Calculated properties

Compound & Space group & Method & Result \\
\hline
V2SbO6 & P42nm & r²SCAN+U & mean atoms-in-molecules (AIM) basin volume for V 7.4 Å3; mean atoms-in-molecules (AIM) basin volume for Sb 9.0 Å3; mean atoms-in-molecules (AIM) basin volume for O 11.9 Å3 \\
Ra$_2$PoO$_4$ & I4/mmm & r2SCAN & mean atoms-in-molecules (AIM) basin volume for Ra 28.9 Å3; mean atoms-in-molecules (AIM) basin volume for Po 15.0 Å3; mean atoms-in-molecules (AIM) basin volume for O 16.2 Å3 \\
Fe$_4$Co intermetallic & I4/mmm & r2SCAN & mean atoms-in-molecules (AIM) basin volume for Fe 11.5 Å3; mean atoms-in-molecules (AIM) basin volume for Co 11.9 Å3 \\
Mg$_3$RhAu$_2$ intermetallic & P4/mmm & r2SCAN & mean atoms-in-molecules (AIM) basin volume for Mg 5.5 Å3; mean atoms-in-molecules (AIM) basin volume for Rh 26.1 Å3; mean atoms-in-molecules (AIM) basin volume for Au 28.2 Å3 \\
GaZrSe (gallium zirconium selenide) & I4/mmm & r2SCAN & mean atoms-in-molecules (AIM) basin volume for Ga 19.3 Å3; mean atoms-in-molecules (AIM) basin volume for Zr 14.3 Å3; mean atoms-in-molecules (AIM) basin volume for Se 24.0 Å3 \\
K$_2$Mg(SO$_4$)$_2$·2H$_2$O & P$\bar{1}$ & r2SCAN & mean atoms-in-molecules (AIM) basin volume for K 18.7 Å3; mean atoms-in-molecules (AIM) basin volume for Mg 4.7 Å3; mean atoms-in-molecules (AIM) basin volume for H 1.6 Å3; mean atoms-in-molecules (AIM) basin volume for S 3.5 Å3; mean atoms-in-molecules (AIM) basin volume for O 16.1 Å3 \\
ScRhPdAl & F-43m & r2SCAN & mean atoms-in-molecules (AIM) basin volume for Sc 9.5 Å3; mean atoms-in-molecules (AIM) basin volume for Rh 22.5 Å3; mean atoms-in-molecules (AIM) basin volume for Pd 20.9 Å3; mean atoms-in-molecules (AIM) basin volume for Al 8.5 Å3 \\
V$_2$Rh$_3$Ir$_3$ intermetallic & Pm & r2SCAN & mean atoms-in-molecules (AIM) basin volume for V 8.7 Å3; mean atoms-in-molecules (AIM) basin volume for Rh 14.2 Å3; mean atoms-in-molecules (AIM) basin volume for Ir 16.2 Å3 \\
BaRu2Ga9 & P6/mmm & r2SCAN & mean atoms-in-molecules (AIM) basin volume for Ba 27.2 Å3; mean atoms-in-molecules (AIM) basin volume for Ru 18.6 Å3; mean atoms-in-molecules (AIM) basin volume for Ga 18.1 Å3 \\
FrBiS$_2$ (francium bismuth sulfide) & R$\bar{3}$m & r²SCAN+rVV10 & mean atoms-in-molecules (AIM) basin volume for Fr 39.0 Å3; mean atoms-in-molecules (AIM) basin volume for Bi 22.6 Å3; mean atoms-in-molecules (AIM) basin volume for S 31.0 Å3 \\
Zn$_5$Al intermetallic & Amm2 & r2SCAN & mean atoms-in-molecules (AIM) basin volume for Zn 15.3 Å3; mean atoms-in-molecules (AIM) basin volume for Al 13.1 Å3 \\
Tl3TiCl6 & P21/c & r²SCAN+U+rVV10 & mean atoms-in-molecules (AIM) basin volume for Tl 30.5 Å3; mean atoms-in-molecules (AIM) basin volume for Ti 9.6 Å3; mean atoms-in-molecules (AIM) basin volume for Cl 30.3 Å3 \\
Zr$_6$MnSe$_2$ (zirconium manganese selenide) & P$\bar{6}$2m & r2SCAN & mean atoms-in-molecules (AIM) basin volume for Zr 18.0 Å3; mean atoms-in-molecules (AIM) basin volume for Mn 21.1 Å3; mean atoms-in-molecules (AIM) basin volume for Se 24.4 Å3 \\
SrAg$_8$Zn$_4$ intermetallic & I4/mmm & r2SCAN & mean atoms-in-molecules (AIM) basin volume for Sr 18.2 Å3; mean atoms-in-molecules (AIM) basin volume for Ag 19.5 Å3; mean atoms-in-molecules (AIM) basin volume for Zn 14.4 Å3 \\
YMgPd$_2$ intermetallic & P4/mmm & r2SCAN & mean atoms-in-molecules (AIM) basin volume for Y 15.0 Å3; mean atoms-in-molecules (AIM) basin volume for Mg 6.0 Å3; mean atoms-in-molecules (AIM) basin volume for Pd 26.9 Å3 \\
CdAsSe$_2$Cl & C2/m & r²SCAN+rVV10 & mean atoms-in-molecules (AIM) basin volume for Cd 17.1 Å3; mean atoms-in-molecules (AIM) basin volume for As 20.4 Å3; mean atoms-in-molecules (AIM) basin volume for Se 27.7 Å3; mean atoms-in-molecules (AIM) basin volume for Cl 31.9 Å3 \\
Li$_2$Ni$_{12}$P$_7$ (lithium nickel phosphide) & P$\bar{6}$ & r2SCAN & mean atoms-in-molecules (AIM) basin volume for Li 3.4 Å3; mean atoms-in-molecules (AIM) basin volume for Ni 10.7 Å3; mean atoms-in-molecules (AIM) basin volume for P 15.4 Å3 \\
Ca$_2$In$_2$O$_5$ (calcium indium oxide) & Ima2 & r2SCAN & mean atoms-in-molecules (AIM) basin volume for Ca 12.2 Å3; mean atoms-in-molecules (AIM) basin volume for In 13.3 Å3; mean atoms-in-molecules (AIM) basin volume for O 15.3 Å3 \\
Ca$_2$MgPtO$_6$ (calcium magnesium platinum oxide) & P2$_1$/c & r2SCAN & mean atoms-in-molecules (AIM) basin volume for Ca 11.3 Å3; mean atoms-in-molecules (AIM) basin volume for Mg 4.5 Å3; mean atoms-in-molecules (AIM) basin volume for Pt 11.0 Å3; mean atoms-in-molecules (AIM) basin volume for O 12.9 Å3 \\
TiTaMn$_2$ intermetallic & Fm$\bar{3}$m & r2SCAN & mean atoms-in-molecules (AIM) basin volume for Ti 9.5 Å3; mean atoms-in-molecules (AIM) basin volume for Ta 15.6 Å3; mean atoms-in-molecules (AIM) basin volume for Mn 14.7 Å3 \\
C6H6CdINO3 & P-1 & r²SCAN+rVV10 & mean atoms-in-molecules (AIM) basin volume for N 13.8 Å3; mean atoms-in-molecules (AIM) basin volume for H 4.9 Å3; mean atoms-in-molecules (AIM) basin volume for Cd 16.8 Å3; mean atoms-in-molecules (AIM) basin volume for C 9.6 Å3; mean atoms-in-molecules (AIM) basin volume for O 18.0 Å3; mean atoms-in-molecules (AIM) basin volume for I 48.5 Å3 \\
ReK$_3$TeO$_8$ & R3m & r2SCAN & mean atoms-in-molecules (AIM) basin volume for K 19.4 Å3; mean atoms-in-molecules (AIM) basin volume for Re 11.6 Å3; mean atoms-in-molecules (AIM) basin volume for Te 12.7 Å3; mean atoms-in-molecules (AIM) basin volume for O 18.0 Å3 \\
EuCuSF & P4/nmm & r2SCAN & mean atoms-in-molecules (AIM) basin volume for Eu 17.8 Å3; mean atoms-in-molecules (AIM) basin volume for Cu 12.3 Å3; mean atoms-in-molecules (AIM) basin volume for S 22.6 Å3; mean atoms-in-molecules (AIM) basin volume for F 12.7 Å3 \\
Pd$_6$Sb$_2$As & P$\bar{6}$2m & r2SCAN & mean atoms-in-molecules (AIM) basin volume for Pd 16.6 Å3; mean atoms-in-molecules (AIM) basin volume for Sb 17.9 Å3; mean atoms-in-molecules (AIM) basin volume for As 15.0 Å3 \\